Q: What does DFT-PBE give for Ta4CN (P31m)?
A: The density of states within about 0.4 eV of the Fermi energy is 0.329 states/eV per atom.

Q: What does hybrid DFT (HSE06) give for a sheet of Mn2SeTe?
A: The total magnetic moment per atom is 1.39 μ_B/atom.

Task: estimate the SevenNet-l3i5 (machine-learned potential) result for Al2NiTi (P3m1).
Answer: average volume per atom 14.9 Å³ per atom

Q: What does PBE0@PBE give for Nb2Pb4O9 (P-3m1) (at 8 GPa)?
A: The calculated direct band gap is 3.842 eV.

Q: What does LAK give for Ag2KCs3Sb2 (Pm) ((001) plane strained biaxially by -3%)?
A: The calculated E_gap is 1.39 eV.

Q: What does PBEsol+SOC give for a sheet of GeSb2Te4 (+1% biaxial strain in its plane) (remark: doubtful)?
A: The work function φ is 4.59 eV.

Q: What does DFT-PBEsol give for α-aluminum trifluoride?
A: The Voigt–Reuss–Hill shear modulus is 60.80 GPa, the isotropic Young's modulus in the Voigt–Reuss–Hill (VRH) scheme is 119.5 GPa, the C11 is 106.4 GPa, the C12 is -42.42 GPa and the C13 is 27.97 GPa.

Task: estimate the SevenNet-0 (machine-learned potential) result for In6IrSi2O8 (Fm-3m).
Answer: heat of formation -1.62 eV atom⁻¹

Task: estimate the PBE+U result for RhIrEu2Ge2 (Pmc2_1).
Answer: largest single-site spin moment (m_max) 6.720 μB

Task: estimate the DFT (r2SCAN) result for CuLiCl2 (R-3m).
Answer: ρ 3.530 g/cc, average distance from each atom to its closest neighbor 2.548 angstrom, unit-cell parameter a 3.628 angstrom, c-axis length 17.50 angstrom and average nearest-neighbor distance at the 6-coordinate Cu site 2.543 angstrom

Task: estimate the DFT-PBE result for PdPt2IrSi4 (Pm).
Answer: heat of formation -0.67 eV atom⁻¹

Task: estimate the MACE-MPA-0 (machine-learned potential) result for CSi3 (P3m1) ((0001) plane strained biaxially by +1.2%).
Answer: strain energy E_s 0.927 meV per atom and mean in-plane stress σ_∥ (positive = tensile) 0.882 GPa